{"formula": "bcc Li(100) grown on orthorhombic Ag3Sn(001)", "xc": "r2SCAN+rVV10", "work per unit area to separate the interface into two free surfaces [J/m²]": 1.60, "shortest nearest-neighbor distance across the interface [Å]": 2.64, "work function of Li minus that of Ag3Sn [eV]": -1.38}